Task: estimate the DFT-r2SCAN result for SrZnOTe in P63mc.
Answer: orientationally averaged effective hole mass (harmonic average) 0.344 m₀

Task: estimate the DFT-PBEsol result for K2Au2I3Cl in Cm.
Answer: orientationally averaged effective hole mass (harmonic average) 1.425 m₀, frequency of the highest optical mode at Γ in the computed cell 318.1 cm^-1 and mixing enthalpy with respect to R-3m KAuCl2 and R-3m KAuI2 6.168 meV per atom